First-principles data

Crystal  Space group  System  Theory  Result
KAu<sub>3</sub>S<sub>2</sub> (potassium gold sulfide)  C2/m  -  PBEsol  mean electron effective mass 0.37 electron masses
AgGaSeTe  Cm  -1.6% [001] uniaxial strain  LDA  density of states within about 0.2 eV of the Fermi level 0.412 states/eV per atom; mean Fermi velocity 6.868 10⁵ m/s; energy relative to the unstrained cell 0.835 meV/atom; uniaxial stress, positive in tension -0.665 GPa
InScB<sub>2</sub>S<sub>6</sub>  R-3  -  PBEsol  volume 19.0 Å³ per atom
ordered Sn<sub>0.5</sub>Ge<sub>0.5</sub>O<sub>2</sub>  Cmmm  +3% strain along [001], no Poisson relaxation  rigid-ion Morse (force field)  energy relative to the unstrained cell 13.15 meV/atom; uniaxial stress, positive in tension 12.74 GPa
In3AlB2N6  P31m  -  PBE0  calculated smallest direct gap 2.788 eV
Bi<sub>3</sub>SbTe<sub>6</sub>  R3m  -  LDA  formation energy -0.18 eV per atom
Hf<sub>3</sub>Co<sub>4</sub>Ni<sub>2</sub>Si<sub>6</sub> (hafnium cobalt nickel silicide)  F222  biaxial ε<sub>∥</sub> = -0.5%, (001) plane  PBE  density of states within about 0.4 eV of the Fermi level 0.626 states/eV per atom
SnGeBi2Te5  Cm  -  PBEsol  shortest distance from Ge to its first shell of neighbours 2.824 Å; longest distance from Ge to its first shell of neighbours 3.149 Å